Calculated properties

According to r²SCAN+rVV10, the (0001) surface of NaLiGa6Sn2P8 (P3m1) has a surface energy of 0.50 J/m2. At the DFT-r2SCAN level, Ba$_7$HfTi$_6$O$_{21}$ (R3) shows a bulk modulus of 121 GPa. According to phonons alone in r²SCAN, at 300 K, CsK$_8$Br (R3m) (remark: relaxed again to a volume 9% larger than its try's) has a mean free path of electrons at 300 K in r2SCAN of 38.4 nm. At the rev-vdW-DF2 level, SiP2S (Pmmn) shows a magnetic moment of 0.00 μB/atom.